compound, symmetry, system, functional, remark, result
trigonal In₃GaSe₃S, "P3m1, trigonal", "neutral Ga self-interstitial (Gaᵢ), pure-element reservoirs, 32-atom supercell", PBE+D3(BJ), -, energy of formation 1.3 eV
CaFCl, -, sheet, GGA-PBE, doubtful, ionization energy 6.2 eV